formula & symmetry & case & theory & remark & result \\
\hline
VNb3Ta4 & P4/mmm & - & r²SCAN+D3(BJ) & - & density of states N(E) averaged over approximately E_F ± 0.4 eV 1.354 states/eV per atom \\
GaPd3Sr2Ge4 & C222 & - & GGA-PBEsol & - & density of states N(E) averaged over approximately E_F ± 0.4 eV 0.424 states/eV per atom \\
ZrTiN & Pmmn & - & r²SCAN+SOC & - & density of states N(E) averaged over approximately E_F ± 0.4 eV 0.666 states/eV per atom \\
NiCo3Ge8 & C2 & - & LDA & - & density of states N(E) averaged over approximately E_F ± 0.4 eV 0.373 states/eV per atom \\
Ni3Zn2B & C2/m & Ga substituting for B, 1 in 6 & WC & - & density of states N(E) averaged over approximately E_F ± 0.4 eV 0.420 states/eV per atom \\
PdNiGe & P4/nmm & neutral N interstitial, 24-atom cell & HSE06 & - & density of states N(E) averaged over approximately E_F ± 0.4 eV 0.308 states/eV per atom \\
InRh2V2 & I4/mmm & - & OFR2 & doubtful: the average over energy may be far from the value at the Fermi level itself, and can even change the other way & density of states N(E) averaged over approximately E_F ± 0.4 eV 0.789 states/eV per atom \\
Ir2Zr2Ca & Fmmm & - & HSE06 & - & density of states N(E) averaged over approximately E_F ± 0.4 eV 0.528 states/eV per atom \\
TiHf6N7 & I4/mmm & - & HSE12 & - & density of states N(E) averaged over approximately E_F ± 0.4 eV 0.265 states/eV per atom \\
Cu6YO8 & Fm-3m & N_O, 1 in 32 & GGA-PBEsol & - & density of states N(E) averaged over approximately E_F ± 0.4 eV 0.458 states/eV per atom \\
Ga3Y2LaIn3 & Amm2 & - & LDA & - & density of states N(E) averaged over approximately E_F ± 0.4 eV 0.585 states/eV per atom \\
Mo5VTi2 & I4/mmm & - & r²SCAN+D3(BJ)-ATM & - & density of states N(E) averaged over approximately E_F ± 0.4 eV 1.007 states/eV per atom \\
RhIr4La2Ge3 & C222 & Ag_Ir (site 1 of 3), 1 in 12 & r²SCAN-L & - & density of states N(E) averaged over approximately E_F ± 0.4 eV 0.637 states/eV per atom \\
AgAu3GeSb3 & Pm-3m & - & rMS-RPBEl & - & density of states N(E) averaged over approximately E_F ± 0.4 eV 0.462 states/eV per atom \\
GaCuPt2 & I4/mmm & neutral Ga_Cu, 32-atom cell & TM & - & density of states N(E) averaged over approximately E_F ± 0.4 eV 0.251 states/eV per atom \\
D019 WIr3 & P63/mmc & Mn substituting for W, 25% Mn & vdW-DF & - & density of states N(E) averaged over approximately E_F ± 0.4 eV 0.647 states/eV per atom; DOS spin polarization near E_F 26.75 %; total magnetization of the cell 3.233 μ_B; largest local spin magnetic moment μ_spin 3.268 μ_B \\
In2AuNiPd & P3m1 & - & HSE12 & - & density of states N(E) averaged over approximately E_F ± 0.4 eV 0.328 states/eV per atom \\
ordered SrMgSi0.5Ge0.5 & P4mm & - & MVS & - & density of states N(E) averaged over approximately E_F ± 0.4 eV 0.048 states/eV per atom \\
GeSi7C2 & Cm & - & mTASK & - & density of states N(E) averaged over approximately E_F ± 0.4 eV 0.036 states/eV per atom \\
Pd3PtCa2Si4 & P-4m2 & neutral Ca_Pd (4-fold site), 40-atom cell & r²SCAN+SOC & - & density of states N(E) averaged over approximately E_F ± 0.4 eV 0.399 states/eV per atom \\
InIr2Mg & P4/mmm & - & r²SCAN & - & density of states N(E) averaged over approximately E_F ± 0.4 eV 0.309 states/eV per atom \\
Sc2Rh5P2 & P4/mmm & neutral Sc interstitial, 36-atom cell & r²SCAN+SOC & - & density of states N(E) averaged over approximately E_F ± 0.4 eV 0.466 states/eV per atom \\
Nb2TaSiC4 & P3m1 & N_C (next to 3 Nb and 1 Si), 1 in 16 & r²SCAN+SOC & - & density of states N(E) averaged over approximately E_F ± 0.4 eV 0.402 states/eV per atom \\
Ni4Cu4Ru & I4/mmm & - & LDA (VWN) & - & density of states N(E) averaged over approximately E_F ± 0.4 eV 1.216 states/eV per atom; DOS spin polarization near E_F -28.81 %; largest local spin magnetic moment μ_spin 1.056 μ_B \\
GaAlNAs & P2221 & - & HSE06 & - & density of states N(E) averaged over approximately E_F ± 0.4 eV 0.115 states/eV per atom \\
Mo2WNbTe8 & Pm & - & rVV10 & - & density of states N(E) averaged over approximately E_F ± 0.4 eV 0.399 states/eV per atom \\
Zr2Ti2VN5 & R3m & C substituting for N (next to 3 V and 3 Zr), 1 in 20 & r²SCAN & doubtful & density of states N(E) averaged over approximately E_F ± 0.4 eV 0.370 states/eV per atom \\
A15 AuV3 & - & Ge_Au, 1 in 8 & r²SCAN+SOC & - & density of states N(E) averaged over approximately E_F ± 0.4 eV 1.203 states/eV per atom \\
ordered Ba0.5Sr0.25Ca0.25 & P4mm & neutral Ba_Ca, 32-atom cell & LDA & - & density of states N(E) averaged over approximately E_F ± 0.4 eV 1.114 states/eV per atom \\
Mg14YSn & P-6m2 & - & HSE06 & - & density of states N(E) averaged over approximately E_F ± 0.4 eV 0.424 states/eV per atom \\
AgPt2 & P3 & - & GGA-PBEsol & - & density of states N(E) averaged over approximately E_F ± 0.4 eV 0.855 states/eV per atom \\
Sr2AuAg3Al4 & P-4m2 & neutral Al-on-Ag antisite (5-fold site), 30-atom cell & GGA-PBEsol & - & density of states N(E) averaged over approximately E_F ± 0.4 eV 0.454 states/eV per atom \\